Simulation summary

| Formula | Space group | Functional | Result |
|---|---|---|---|
| RbMn2Zn2As3 | #99 | r²SCAN+rVV10 | largest local moment 3.93 Bohr magnetons; net magnetization 0.00 T; lowest energy among non-FM spin configurations, referenced to FM -419 meV per magnetic atom |
| NaSrRe3O12 | #176 | HSE06 | calculated Eg (direct) 6.00 eV; calculated Eg (with SOC) 5.95 eV; crystal density 4.73 g/cm3; energy above the convex hull of competing phases -20 meV atom⁻¹ |
| LuY2O4I | #36 | HSE06 with spin-orbit coupling | minimum direct gap minus fundamental gap from HSE06 with spin-orbit coupling 0.16 eV; HSE06 band gap reduction due to spin-orbit coupling 0.26 eV |
| BaAc2P2 | #139 | r2SCAN | ΔEf -1.34 eV/atom |
| MoIrBe | Pnma | r2SCAN | bulk modulus B 252 GPa |
| Zr5SnBi2 | C2/m | PBE | crystal density 8.73 g/cm3; E_coh per atom 5.32 eV/atom; D(EF) 0.70 per eV per atom |
| Co4O(PO4)2Cl | #9 | r²SCAN+U | largest local moment 2.74 Bohr magnetons; net magnetization 0.00 T; lowest energy among non-FM spin configurations, referenced to FM -49 meV per magnetic atom |
| NaFeOSe | #33 | r2SCAN | ΔEf -1.31 eV/atom |